Computed values

## clean RuAl(110) surface, surface Ru atom (bonded to 2 H, 6 Al and 4 Ru, and to B of the adsorbate; 0.2 Å above the adsorbate-free surface's top heavy atom) beside reacted B2H6 (split into B2H4 (on Ru) and 2 × H (on Ru)), coverage 1.00 per nm²
PBEsol ΔSCF on r2SCAN+rVV10 geometries results
remark: its lab check passed, but had no case like this; other products may be lower
binding energy offset of the ruthenium 3d5/2 photoemission peak from the substrate's own peak: 0.72 eV